r2SCAN gives the (11-20) surface of AuIn2SnBi in P3m1 (9.0 Å film) (remark: doubtful) a D(E) averaged from about 0.2 eV below to about 0.2 eV above EF of 0.372 states/eV per atom.
vdW-DF3-opt2 predicts that the (110) surface of Sr2Rh3Sb4 in Fmmm (10.3 Å film) has a D(E) averaged from about 0.2 eV below to about 0.2 eV above EF of 0.541 states/eV per atom.
PBEsol predicts that V₂Pd₃ in Cmcm has a D(E) averaged from about 0.2 eV below to about 0.2 eV above EF of 1.278 states/eV per atom.
optB86b-vdW predicts that Y₂Rh₂Zn (010) in Immm (11.6 Å thick layer) has a D(E) averaged from about 0.2 eV below to about 0.2 eV above EF of 0.574 states/eV per atom.
BEEF-vdW predicts that Y₆Ga₂Al (10-10) in P-62m (20.2 Å thick layer) has a D(E) averaged from about 0.2 eV below to about 0.2 eV above EF of 1.415 states/eV per atom.
PBEsol gives the (10-10) surface of YbNiAl in P-62m (17.1 Å film) (remark: doubtful) a D(E) averaged from about 0.2 eV below to about 0.2 eV above EF of 1.595 states/eV per atom.
LDA+SOC predicts that a (311) slab of uranium trisilicide (USi₃) in Pm-3m (12.0 Å thick layer) has a D(E) averaged from about 0.2 eV below to about 0.2 eV above EF of 1.338 states/eV per atom.
r2SCAN gives Ti₂Si (100) in I4/mcm (9.1 Å thick layer) a D(E) averaged from about 0.2 eV below to about 0.2 eV above EF of 0.795 states/eV per atom.
TM gives the (110) surface of RuCuGa2 in P4/mmm (4.4 Å film) a D(E) averaged from about 0.2 eV below to about 0.2 eV above EF of 0.612 states/eV per atom.
r²SCAN+D3(BJ) predicts that the (010) surface of Ag2CuAl4 in Imm2 (9.6 Å film) (remark: doubtful) has a D(E) averaged from about 0.2 eV below to about 0.2 eV above EF of 0.374 states/eV per atom.
PBEsol gives the (10-10) surface of Y2Pt4InGa in P-3m1 (3.8 Å film) (remark: doubtful) a D(E) averaged from about 0.2 eV below to about 0.2 eV above EF of 0.571 states/eV per atom.
N12 predicts that Y6Al2C in Fm-3m has a D(E) averaged from about 0.2 eV below to about 0.2 eV above EF of 0.690 states/eV per atom.
HSE06 gives the (010) surface of Zr2Pt2Ga in C2/c (8.4 Å film) a D(E) averaged from about 0.2 eV below to about 0.2 eV above EF of 0.608 states/eV per atom.
r2SCAN gives the (001) surface of Ti2Pt3 in Cmcm (9.2 Å film) a D(E) averaged from about 0.2 eV below to about 0.2 eV above EF of 0.616 states/eV per atom.
mBEEF gives Ti₅Ru₄Ga in P4/mmm (remark: doubtful) a D(E) averaged from about 0.2 eV below to about 0.2 eV above EF of 0.463 states/eV per atom.
vdW-DF-cx gives the (010) surface of Sr2Ga2Ge in C2/m (8.4 Å film) a D(E) averaged from about 0.2 eV below to about 0.2 eV above EF of 0.652 states/eV per atom.
r2SCAN predicts that NiCuAl₃ (11-20) in R3m (6.9 Å thick layer) (remark: doubtful) has a D(E) averaged from about 0.2 eV below to about 0.2 eV above EF of 0.444 states/eV per atom.
PBEsol predicts that V₃W₂Al (110) in P4/mmm (8.8 Å thick layer) has a D(E) averaged from about 0.2 eV below to about 0.2 eV above EF of 0.935 states/eV per atom.
r2SCAN gives Ti₃Mo₂ (0001) in R-3m (13.7 Å thick layer) a D(E) averaged from about 0.2 eV below to about 0.2 eV above EF of 1.172 states/eV per atom.
PBEsol gives a (110) film of NbVMn2 (about 10 Å thick) a D(E) averaged from about 0.2 eV below to about 0.2 eV above EF of 0.917 states/eV per atom.
r2SCAN predicts that EuGa₄ (100) in I4/mmm (4.3 Å thick layer) has a D(E) averaged from about 0.2 eV below to about 0.2 eV above EF of 0.895 states/eV per atom, a spin polarization ratio near the Fermi energy of 51.19 % and a largest single-site spin moment (m_max) of 6.978 Bohr magnetons.
HSE06 predicts that Ta₂MoPd (110) in P4/mmm (6.9 Å thick layer) (remark: doubtful) has a D(E) averaged from about 0.2 eV below to about 0.2 eV above EF of 0.505 states/eV per atom.
PBEsol predicts that a (010) film of CuP4 (about 7 Å thick, with As for the outermost P) has a D(E) averaged from about 0.2 eV below to about 0.2 eV above EF of 0.380 states/eV per atom.
MVS gives ScAu₈Ag₂ (100) in C2/m (21.4 Å thick layer) a D(E) averaged from about 0.2 eV below to about 0.2 eV above EF of 0.276 states/eV per atom.